Relaxed structures from a DFT study of these cases:
- Pt on Si's site with added H near the interface of SiO2 on Si(001)
- Pt on Si's site near the interface of SiO2 on Si(001)

They can include metastable forms and reference structures, such as a clean host or a free molecule. Learned potentials proposed many of the starting structures, and made any amorphous part.

A periodic cell (H7O86PtSi165, charge -3), relaxed in HSE06:
259
Lattice="12.1738 0 0 0 12.1738 0 -0.3008 0.1299 29.8115" pbc="T T T"
O 0.961 8.335 0.021
O 5.975 6.077 0.121
Si 9.358 11.266 0.14
O 3.816 1.385 0.232
Si 2.455 8.958 0.424
O 10.43 10.128 0.514
Si 2.266 0.928 0.572
Si 5.292 1.92 0.723
Si 4.487 5.561 0.658
Si 7.456 6.622 0.707
Si 11.72 7.692 0.661
Si 7.12 10.572 0.663
Si 11.906 3.917 0.773
Si 9.559 3.304 0.935
O 9.851 0.35 1.003
Si 2.32 10.986 1.704
Si 3.514 7.346 1.839
Si 6.112 0.083 1.953
Si 1.119 2.439 1.975
Si 12.097 5.882 2.009
Si 7.2 8.592 1.959
Si 10.909 9.445 1.952
Si 4.821 3.741 2.084
Si 8.41 4.979 2.072
Si 9.656 1.408 2.243
Si 0.516 10.42 3.191
Si 4.168 11.565 3.166
Si 2.92 3.149 3.335
Si 1.762 6.649 3.28
Si 5.318 8.014 3.26
Si 9.037 9.091 3.35
Si 6.637 4.288 3.435
Si 10.248 5.563 3.416
Si 7.804 0.693 3.458
Si 11.583 1.781 3.464
Si 3.542 1.226 4.578
Si 1.122 8.553 4.566
Si 4.738 9.809 4.644
Si 10.878 3.677 4.705
Si 2.363 4.924 4.742
Si 5.984 6.184 4.661
Si 8.434 10.957 4.68
Si 12.122 12.113 4.745
Si 7.2 2.485 4.81
Si 9.649 7.349 4.788
Si 1.778 0.617 6.036
Si 5.325 1.84 6.039
Si 11.521 7.976 6.044
Si 2.923 9.16 5.996
Si 6.58 10.375 6.018
Si 9.066 3.073 6.089
Si 0.518 4.31 6.063
Si 4.196 5.537 6.062
Si 7.792 6.74 6.077
Si 10.251 11.548 6.054
Si 9.662 1.217 7.397
Si 1.14 2.46 7.384
Si 4.768 3.681 7.4
Si 8.428 4.903 7.421
Si -0.074 6.138 7.409
Si 3.554 7.359 7.401
Si 7.182 8.57 7.412
Si 10.877 9.763 7.439
Si 2.352 10.974 7.398
Si 5.974 12.197 7.393
Si 7.815 0.641 8.739
Si 11.479 1.848 8.735
Si 2.946 3.096 8.763
Si 6.599 4.277 8.764
Si 10.263 5.524 8.755
Si 1.745 6.727 8.774
Si 5.378 7.944 8.782
Si 9.018 9.153 8.763
Si 0.532 10.398 8.78
Si 4.166 11.573 8.768
Si -0.07 0.068 10.129
Si 3.55 1.254 10.103
Si 7.227 2.46 10.12
Si 10.9 3.682 10.09
Si 2.363 4.904 10.149
Si 5.962 6.087 10.135
Si 9.613 7.322 10.115
Si 1.121 8.555 10.116
Si 4.76 9.762 10.141
Si 8.434 11.003 10.105
Si 11.448 7.913 11.428
Si 1.742 0.685 11.513
Si 5.38 1.858 11.454
Si 9.06 3.114 11.458
Si 0.526 4.313 11.48
Si 7.8 6.678 11.486
Si 2.958 9.078 11.49
Si 6.609 10.391 11.46
Si 10.262 11.632 11.463
Si 4.154 5.54 11.554
Si 9.694 1.317 12.821
Si 0.005 6.157 12.78
Si 7.191 8.541 12.782
Si 10.86 9.769 12.755
Si 2.323 10.947 12.754
Si 5.992 12.223 12.82
Si 1.195 2.534 12.913
Si 4.768 3.646 12.851
Si 8.416 4.869 12.907
Si 3.398 7.282 12.967
Si 7.831 0.758 14.143
Si 10.36 5.545 14.084
Si 5.344 7.949 14.104
Si 9.009 9.197 14.087
Si 0.509 10.334 14.112
Si 4.146 11.508 14.113
Si 11.504 1.939 14.225
Si 3.059 3.016 14.342
Si 6.554 4.227 14.255
Pt 1.645 6.597 14.36
H 0.401 6.129 15.268
Si 9.781 7.42 15.4
Si 8.378 11.065 15.397
Si -0.087 12.17 15.408
Si 5.991 6.175 15.467
Si 1.082 8.545 15.519
Si 4.766 9.733 15.518
Si 3.603 1.065 15.585
Si 10.988 3.804 15.586
Si 2.619 4.897 15.648
Si 7.173 2.413 15.729
Si 7.981 6.612 16.582
Si 6.435 10.907 16.718
Si 10.281 11.444 16.697
Si 1.806 0.079 16.801
Si 8.954 3.598 16.826
Si 2.804 9.362 16.799
Si 0.794 4.311 16.933
Si 11.317 8.53 16.852
Si 5.55 1.029 16.951
O 8.344 5.097 17.104
Si 4.419 5.498 17.069
O 10.684 9.976 17.297
O 2.429 10.855 17.381
O 0.461 5.718 17.695
H 10.005 0.183 17.841
H 5.119 4.452 17.888
O 7.835 7.622 17.871
O 3.101 8.41 18.135
O 6.887 10.159 18.135
O 1.27 0.74 18.202
O 0.996 3.319 18.248
O 9.275 3.144 18.385
O 11.377 7.849 18.355
Si 4.178 7.291 18.607
Si 11.735 6.366 18.828
Si 7.034 8.679 18.766
Si 1.581 2.065 19.04
O 5.553 8.088 19.005
O 10.382 5.517 19.054
Si 4.616 1.327 19.16
O 3.195 2.149 19.255
Si 9.692 4.165 19.567
O 4.367 12.019 19.835
O 3.732 6.732 20.118
O 5.625 2.119 20.174
O 0.413 6.391 20.194
O 7.855 8.833 20.164
O 8.417 4.608 20.445
O 0.791 1.929 20.467
O 10.755 3.399 20.491
H 2.146 11.01 20.583
O 6.094 5.738 20.805
Si 3.475 11.396 21.047
O 7.99 1.457 21.101
H 2.409 7.972 21.081
O 8.723 11.144 21.148
O 10.585 0.868 21.162
Si 11.541 2.189 21.165
Si 4.712 6.367 21.355
Si 6.535 2.027 21.492
Si 7.28 4.912 21.511
Si 8.12 9.688 21.495
Si 9.107 0.439 21.659
Si 0.55 6.978 21.665
O 4.201 10.109 21.713
O 1.758 8.039 21.787
O 6.713 3.513 22.105
O 11.351 7.701 22.093
O 3.337 0.346 22.218
O 5.053 7.69 22.216
O 4.019 5.238 22.293
O 6.723 9.802 22.293
O 9.178 9.019 22.504
O 5.846 1.092 22.64
O 0.768 5.703 22.645
Si 5.238 9.249 22.578
O 11.776 2.645 22.71
O 7.783 5.804 22.774
Si 4.323 1.143 23.202
O 3.881 2.691 23.185
O 9.986 4.576 23.223
Si 10.375 8.249 23.226
O 9.029 0.531 23.282
Si 3.882 4.247 23.553
Si 11.018 3.504 23.841
Si 8.959 5.644 23.864
O 9.729 7.04 24.099
Si 1.08 5.317 24.164
O 11.238 9.172 24.25
O 5.009 9.423 24.188
O 2.472 4.537 24.271
O 11.295 0.236 24.489
Si 9.848 0.939 24.598
O 4.231 0.468 24.686
O -0.065 4.309 24.724
O 5.043 4.529 24.657
O 10.114 2.522 24.752
O 1.133 6.666 25.036
O 1.687 11.997 24.981
O 4.796 7.061 25.161
O 8.405 5.116 25.282
Si 5.432 8.515 25.458
O 7.054 8.505 25.64
Si 0.216 12.157 25.631
Si 3.081 12.285 25.764
O 9.068 0.457 25.908
Si 4.942 5.614 25.85
Si 11.165 9.379 25.858
O 9.582 9.419 26.155
O -0.251 10.749 26.319
Si 1.122 7.375 26.479
O 2.258 8.526 26.505
O 0.317 1.31 26.594
O 11.87 8.136 26.638
O 2.906 1.396 26.742
O 6.278 5.734 26.734
Si 8.061 9.273 26.658
O 3.299 11.012 26.73
Si 7.753 5.083 26.751
O 3.683 5.224 26.763
O 7.459 10.768 26.828
O 4.805 8.994 26.878
O 7.463 3.567 27.209
Si 8.286 12.108 27.2
Si 3.311 9.488 27.264
Si 1.561 1.926 27.481
O 1.754 3.548 27.629
O 1.4 6.205 27.583
O 7.289 1.057 27.766
Si 2.488 5.003 27.818
O 8.715 5.903 27.765
O 8.141 8.482 28.058
Si 7.289 2.53 28.43
O 9.318 11.728 28.378
Si 8.724 7.162 28.823
O 2.999 9.392 28.846
O 1.281 1.214 28.904
H -0.181 4.279 29.169
H 6.043 10.493 29.223
O 5.892 2.598 29.255
O 3.173 5.169 29.272
O 10.254 7.441 29.341
O 8.555 2.83 29.374
